DFT results

r2SCAN+rVV10 run on WTe2 (space group C2/m) finished: W 5d orbital occupancy per atom = 5.1, mean energy of the filled tungsten 5d states measured from the Fermi level = -2.78 eV, Te 5s orbital occupancy per atom = 1.8, mean energy of the filled tellurium 5s states measured from the Fermi level = -11.51 eV, Te 5p orbital occupancy per atom = 4.1, mean energy of the filled tellurium 5p states measured from the Fermi level = -3.29 eV
r²SCAN run on monoclinic Zn-Ga compound Zn3Ga13 (space group Cm, no. 8) finished: Zn 3d orbital occupancy per atom = 9.9, mean energy of the filled zinc 3d states measured from the Fermi level = -7.79 eV, Ga 4s orbital occupancy per atom = 1.2, mean energy of the filled gallium 4s states measured from the Fermi level = -5.76 eV, Ga 4p orbital occupancy per atom = 2.0, mean energy of the filled gallium 4p states measured from the Fermi level = -4.09 eV
r2SCAN+rVV10 run on Rb2AgCl7 (space group C2/m) finished: Rb 4p orbital occupancy per atom = 6.0, mean energy of the filled rubidium 4p states measured from the valence band edge = -8.83 eV, Ag 4d orbital occupancy per atom = 9.3, mean energy of the filled silver 4d states measured from the valence band edge = -4.18 eV, Cl 3p orbital occupancy per atom = 5.4, mean energy of the filled chlorine 3p states measured from the valence band edge = -1.74 eV
r²SCAN run on La2Rh2Pd (space group Immm) finished: Pd 4d orbital occupancy per atom = 9.3, mean energy of the filled palladium 4d states measured from the Fermi level = -2.86 eV
r²SCAN run on hexagonal V4InGeC2 (space group P-6m2, no. 187) finished: Ge 4s orbital occupancy per atom = 1.4, mean energy of the filled germanium 4s states measured from the Fermi level = -9.18 eV, Ge 4p orbital occupancy per atom = 2.9, mean energy of the filled germanium 4p states measured from the Fermi level = -3.83 eV, C 2p orbital occupancy per atom = 3.3, mean energy of the filled carbon 2p states measured from the Fermi level = -4.63 eV
r2SCAN+rVV10 run on monoclinic C9H15NO (space group P21, no. 4) finished: C 2p orbital occupancy per atom = 2.9, mean energy of the filled carbon 2p states measured from the valence band edge = -4.32 eV, H 1s orbital occupancy per atom = 0.7, mean energy of the filled hydrogen 1s states measured from the valence band edge = -4.67 eV, O 2p orbital occupancy per atom = 4.7, mean energy of the filled oxygen 2p states measured from the valence band edge = -2.61 eV
r²SCAN run on tetragonal manganese nickel antimonide MnNi5Sb (space group P4/mmm, no. 123) finished: Mn 3d orbital occupancy per atom = 5.7, mean energy of the filled manganese 3d states measured from the Fermi level = -2.69 eV, Ni 3d orbital occupancy per atom = 8.9, mean energy of the filled nickel 3d states measured from the Fermi level = -1.99 eV, Sb 5s orbital occupancy per atom = 1.7, mean energy of the filled antimony 5s states measured from the Fermi level = -10.25 eV
r²SCAN run on tetragonal magnesium ruthenium tin silicide Mg2Ru5SnSi2 (space group P4/mbm, no. 127) finished: Si 3p orbital occupancy per atom = 2.7, mean energy of the filled silicon 3p states measured from the Fermi level = -4.23 eV
r²SCAN run on monoclinic rhodium palladium boride Rh2PdB2 (space group Cc, no. 9) finished: Rh 4d orbital occupancy per atom = 8.2, mean energy of the filled rhodium 4d states measured from the Fermi level = -2.86 eV, Pd 4d orbital occupancy per atom = 9.1, mean energy of the filled palladium 4d states measured from the Fermi level = -3.68 eV, B 2p orbital occupancy per atom = 2.3, mean energy of the filled boron 2p states measured from the Fermi level = -4.89 eV
r2SCAN+rVV10 run on monoclinic UH8C14O6 (space group C2/m, no. 12) finished: U 6d orbital occupancy per atom = 1.7, mean energy of the filled uranium 6d states measured from the valence band edge = -4.37 eV, U 5f orbital occupancy per atom = 2.6, mean energy of the filled uranium 5f states measured from the valence band edge = -2.46 eV, H 1s orbital occupancy per atom = 0.7, mean energy of the filled hydrogen 1s states measured from the valence band edge = -5.48 eV
r²SCAN run on monoclinic Cs3CmF6 (space group P21/c, no. 14) finished: F 2p orbital occupancy per atom = 5.7, mean energy of the filled fluorine 2p states measured from the valence band edge = -3.21 eV
r²SCAN run on tetragonal ordered BaZn2In0.5Al1.5 (space group P-4m2, no. 115) finished: Ba 5p orbital occupancy per atom = 6.0, mean energy of the filled barium 5p states measured from the Fermi level = -13.29 eV, Zn 3d orbital occupancy per atom = 10, mean energy of the filled zinc 3d states measured from the Fermi level = -7.29 eV, In 5s orbital occupancy per atom = 1.4, mean energy of the filled indium 5s states measured from the Fermi level = -5.41 eV